Simulation summary

formula	space group	theory	result
CaWO<sub>4</sub>	R-3m	DFT-HSE06	calculated bandgap energy 3.11 eV
IrAgCu<sub>2</sub>Al<sub>4</sub>	P3m1	HSEsol	N(E) within ~0.2 eV of E<sub>F</sub> 0.182 states/eV per atom
CaCo2As2	I4/mmm	DFT-HSE06	atomic volume 16.1 Å³/atom
Zn8SeTe7	Fmm2	MACE-MPA-0 (machine-learned potential)	heat of formation -0.52 eV atom⁻¹